Computed values

compound  space group  system  lab value  method  remark  result
Ag3GaTe4  I-42m  neutral B interstitial, 32-atom cell, from the pure elements  -  HSE  doubtful: it includes the strain energy of another functional's geometry  formation enthalpy 0.8 eV
monoclinic Ga5P3As2  Cm, #8  -  -  r²SCAN  -  cell length a 12.98 Å; unit-cell edge length b 3.914 Å; unit cell dimension c 9.587 Å
Zr3Ta2C5  C2/m  -  -  GGA-PBEsol  -  ΔE_f -0.9 eV per atom
ZrTe  -  point defect Zr_Te⁰ in a sheet, supercell of 36 atoms  -  GGA-PBEsol  doubtful  work function φ 3.8 eV
tetragonal VNbB(001)  I4/mmm, #139  thickness t = 19.5 Å  -  r2SCAN+D3(BJ)  -  work function φ 3.6 eV
21R-SiC  -  point defect Cd_Si (site 3 of 7), Cd doping level: 4.76%  undoped SiC (21R, R3m): band gap 2.86 eV (4.2 K, indirect, exciton gap (exciton binding energy not added))  r²SCAN  -  calculated max. energy gap near E_F 1.201 eV; calculated energy gap between occupied and unoccupied states 0.028 eV
monoclinic RuK2O2F4  C2/m, #12  point defect N_O, 1 out of 8  -  HSE12  -  calculated max. energy gap near E_F 2.844 eV; calculated energy gap between occupied and unoccupied states 2.844 eV; net spin magnetic moment per cell 1 Bohr magnetons; largest atomic spin magnetic moment 0.458 Bohr magnetons
tetragonal Rh14FeCr  P4/mmm, #123  point defect V_Rh⁰ (site 2 of 5), supercell of 32 atoms  -  r²SCAN  -  average outward breathing displacement of the defect's nearest neighbours -0.021 Å; largest atomic shift in the host crystal 0.023 Å
orthorhombic AlVF5(001)  Immm, #71  thickness t = 11.3 Å  -  HSEsol  -  magnetic moment per atom 0.4 μB per atom
tetragonal Sn4Pd  P4/nbm, #125  -  -  HISS  -  calculated VBM–CBM gap 0.0 eV
tetragonal WNbTa4(110)  P4/mmm, #123  thickness t = 4.6 Å  -  GGA-PBEsol  -  work function φ 4.7 eV
V5Pd  C2/m  Nb substituting for V (site 2 of 3), 1 in 20  -  HISS  -  density of states N(E) averaged over approximately E_F ± 0.4 eV 0.679 states/eV per atom
rhombohedral ZrBi3Ag3S8  R-3m, #166  point defect Ag_Bi⁰, 30-atom supercell, referenced to the pure elements  -  GAM  doubtful: it includes the strain energy of another functional's geometry  formation enthalpy 1.6 eV
orthorhombic NiYO3 perovskite(100)  -  thickness t = 5.5 Å  -  r²SCAN  -  mean nearest-neighbour distance 1.923 Å; slab thickness d between the centres of the outermost atoms 4.571 Å; minimum distance between any two atoms 1.828 Å
trigonal Pb6S5Te  P-3m1, #164  -  -  HSE  -  calculated max. energy gap near E_F 0.915 eV; calculated energy gap between occupied and unoccupied states 0.915 eV
trigonal GaRu3Ti2  P-3m1, #164  point defect Ti_Ru⁰ (next to 1 Ga, 6 Ru and 7 Ti), 36-atom supercell, referenced to the pure elements  -  GGA-PBEsol  -  formation enthalpy 1.0 eV
rhombohedral Al3GaP2As2  R3m, #160  point defect Cu_i⁰, 32-atom supercell, referenced to the pure elements  -  r²SCAN  -  formation enthalpy 2.2 eV
Y6CoSn2  P31m  neutral Y-on-Sn antisite, 27-atom cell, from the pure elements  -  DFT-LDA  doubtful: it includes the strain energy of another functional's geometry  formation enthalpy 2.0 eV
hexagonal Ni2PTe2  P6_3/mmc, #194  point defect Al_Ni, 1 out of 12  -  r2SCAN+D3(BJ)  -  density of states N(E) averaged over approximately E_F ± 0.4 eV 0.472 states/eV per atom
rhombohedral Al2PtCa(11-20)  R3m, #160  thickness t = 6.5 Å  -  r²SCAN  -  work function φ 3.6 eV
hexagonal MnTaB4  P6/mmm, #191  point defect Cr_Mn, 1 out of 8  -  HSE  doubtful: it includes the strain energy of another functional's geometry  energy of substitution -1.1 eV
rhombohedral NbTi3ZrN5  R3m, #160  point defect V_Ti⁰ (site 3 of 3), 40-atom supercell, referenced to the pure elements  -  GGA-PBEsol  doubtful: the cells may differ in a second way, such as a distortion that only some of them made, so their differences needn't come from the stated change  formation enthalpy 3.5 eV
rhombohedral Ag2TeI6  R-3, #148  -  -  PET-OMat-S+D3(BJ) (machine-learned potential)  -  C44 7.06 GPa; Poisson's ratio (Hill) 0.306
monoclinic Ge3C5  Cm, #8  -  -  PET-OMAD-S+D3(BJ) (machine-learned potential)  -  bulk modulus B_0 207 GPa
tetragonal Ir2ThGe2  P4/nmm, #129  -  -  r2SCAN+D3(BJ)-ATM  doubtful  density of states N(E) averaged over approximately E_F ± 0.2 eV 0.463 states/eV per atom
tetragonal SnZn2AuSr  I4mm, #107  point defect V_Sr⁰, 25-atom supercell, referenced to the pure elements  -  HSE  doubtful: it includes the strain energy of another functional's geometry  formation enthalpy 3.3 eV
tetragonal Co5NbSc4  P4/mmm, #123  -  -  GGA-PBEsol  without LO-TO splitting  ω_max(Γ) 313 cm^-1
orthorhombic CrCoAs2(100)  Pmn2_1, #31  thickness t = 3.5 Å  -  DFT-LDA  -  work function φ 5.3 eV
trigonal Co3RhRu2(11-20)  P3m1, #156  thickness t = 3.9 Å  -  HSE  -  density of states N(E) averaged over approximately E_F ± 0.2 eV 0.295 states/eV per atom; near-E_F spin polarization 7.46 %; largest atomic spin magnetic moment 2.349 Bohr magnetons
Ti5Co6Cu  Immm  -  -  vdW-DF-cx  doubtful: it includes the strain energy of another functional's geometry  ΔE_f -0.4 eV per atom
orthorhombic MoHfGe(001)  Pnma, #62  thickness t = 12.4 Å  -  DFT-LDA  -  work function φ 4.6 eV
orthorhombic Zn2Cd2S3Se  Fmm2, #42  point defect Te_S (site 2 of 2), 1 out of 12  -  MACE-MPA-0+D3(BJ) (machine-learned potential)  -  energy of substitution 1.1 eV